| formula | space group | case | functional | result |
|---|---|---|---|---|
| MgHgZn2SeS3 | Cm | - | r²SCAN | electron band mass 0.17 mₑ |
| ThCl4 | I41/a | (100) surface, 9.7 Å film | r²SCAN | CBM depth below vacuum 4.29 eV |
| PtNi6Ge | P-6m2 | V_Ni^× (site 2 of 2), 24-atom supercell, referenced to the pure elements | GGA-PBEsol | E_f 1.15 eV |
| TiSnPtS6 | Cm | 2D sheet, layer number N = 1 | HSEsol | calculated bandgap energy 1.72 eV |